First-principles data

oxygen vacancy (V_O) in a-Ga$_{2}$O$_{3}$, Fermi level at the conduction band minimum, against ½O2
functional: hybrid DFT (HSE06)
remark: a learned potential made the glass; not checked against measurements
standard deviation over samples of the formation energy at the most stable site, charge +2: 0.36 eV
standard deviation over samples of the formation energy at the most stable site, charge 0: 0.14 eV

H at an interstitial site in amorphous In-Ga-Zn oxide (In:Ga:Zn = 2:1:1 at. ratio), Fermi level at the conduction band minimum, against ½H2
functional: hybrid DFT (HSE06)
remark: a learned potential made the glass; not checked against measurements
standard deviation over samples of the formation energy at the most stable site, charge +1: 0.15 eV
SD over samples of E$_{f}$ at the most stable site (q = -1, hydride only at q = -1): 0.15 eV

H at an interstitial site in amorphous In-Ga-Zn oxide (In:Ga:Zn = 1:2:1 at. ratio), Fermi level at the conduction band minimum, against ½H2
functional: hybrid DFT (HSE06)
remark: a learned potential made the glass; not checked against measurements
standard deviation over samples of the formation energy at the most stable site, charge +1: 0.19 eV
SD over samples of E$_{f}$ at the most stable site (q = -1, hydride only at q = -1): 0.32 eV

V_O in amorphous In-Zn-O (In:Zn = 2:1 at. ratio), Fermi level at the conduction band minimum, against ½O2
functional: DD-PBE0
remark: a learned potential made the glass; not checked against measurements
standard deviation over samples of the formation energy at the most stable site, charge +2: 0.18 eV
standard deviation over samples of the formation energy at the most stable site, charge 0: 0.18 eV

oxygen vacancy (V_O) in amorphous indium gallium zinc oxide with In:Ga:Zn = 4:1:1, Fermi level at the conduction band minimum, against ½O2
functional: HSE06 (relaxed in HSE06)
remark: a learned potential made the glass; not checked against measurements
standard deviation over samples of the formation energy at the most stable site, charge +2: 0.33 eV
standard deviation over samples of the formation energy at the most stable site, charge 0: 0.16 eV

oxygen vacancy in low-density amorphous InGaZnO$_{4}$ (5.24 g/cm³), Fermi level at the conduction band minimum, against ½O2
functional: hybrid DFT (HSE06)
remark: a learned potential made the glass; not checked against measurements
standard deviation over samples of the formation energy at the most stable site, charge +2: 0.32 eV
standard deviation over samples of the formation energy at the most stable site, charge 0: 0.21 eV

H at an interstitial site in amorphous In-Zn oxide (In:Zn = 1:5 at. ratio), Fermi level at the conduction band minimum, against ½H2
functional: HSE06 (relaxed in HSE06)
remark: a learned potential made the glass; not checked against measurements
standard deviation over samples of the formation energy at the most stable site, charge +1: 0.11 eV
SD over samples of E$_{f}$ at the most stable site (q = -1, hydride only at q = -1): 0.32 eV

H at an interstitial site in amorphous In-Ga oxide (In:Ga = 2:1 at. ratio), Fermi level at the conduction band minimum, against ½H2
functional: HSE06 (relaxed in HSE06)
remark: a learned potential made the glass; not checked against measurements
standard deviation over samples of the formation energy at the most stable site, charge +1: 0.14 eV
SD over samples of E$_{f}$ at the most stable site (q = -1, hydride only at q = -1): 0.21 eV

V_O in amorphous In-Zn-O (In:Zn = 1:2 at. ratio), Fermi level at the conduction band minimum, against ½O2
functional: HSE06 (relaxed in HSE06)
remark: a learned potential made the glass; not checked against measurements
standard deviation over samples of the formation energy at the most stable site, charge +2: 0.28 eV
standard deviation over samples of the formation energy at the most stable site, charge 0: 0.25 eV

H at an interstitial site in amorphous Ga-Zn oxide (Ga:Zn = 1:5 at. ratio), Fermi level at the conduction band minimum, against ½H2
functional: HISS
remark: a learned potential made the glass; not checked against measurements
standard deviation over samples of the formation energy at the most stable site, charge +1: 0.16 eV
SD over samples of E$_{f}$ at the most stable site (q = -1, hydride only at q = -1): 0.34 eV

oxygen vacancy (V_O) in amorphous indium gallium zinc oxide with In:Ga:Zn = 1:1:2, Fermi level at the conduction band minimum, against ½O2
functional: HSE06 (relaxed in HSE06)
remark: a learned potential made the glass; not checked against measurements
standard deviation over samples of the formation energy at the most stable site, charge +2: 0.25 eV
standard deviation over samples of the formation energy at the most stable site, charge 0: 0.18 eV